{"compound": "Rb2KPdCl6", "space_group": "I4/m", "method": "vdW-DF3-opt1", "near-Fermi-level density of states (DOS, window half-width ≈ 0.4 eV) [states/eV per atom]": 0.316}
{"compound": "Ba2CdO3", "space_group": "C2/c", "method": "GGA-PBEsol", "transverse sound velocity v_t of the polycrystalline aggregate [km/s]": 2.094, "θ_D from elastic constants [K]": 262.8}